| crystal | symmetry | method | remark | result |
|---|---|---|---|---|
| tetragonal FeIr2Rh | I-4m2 | DFT-LDA | doubtful | V/N 13 Å^3/atom |
| orthorhombic Co9Al2Ga | Immm | r2SCAN meta-GGA | - | net magnetic moment μ 1.2 Bohr magnetons per atom |
| orthorhombic Hf3Nb3Pd2 | Immm | SevenNet-l3i5 (machine-learned potential) | - | bulk modulus K 142 GPa |
| NiGaAs | F-43m | MACE-MPA-0 (machine-learned potential) | - | bulk modulus K 102 GPa |
| orthorhombic Al3As2Sb | Imm2 | DFT (PBEsol) | - | V/N 25 Å^3/atom |
| TiMoPt2Al4 | Pmmm | HSE06 hybrid DFT | - | computed band gap 0.0 eV |
| tetragonal MnCd3Se4 | P-42m | MACE-MPA-0 (machine-learned potential) | - | V/N 29 Å^3/atom |
| hexagonal Mo2P3 | P-6m2 | HISS | - | V/N 15 Å^3/atom |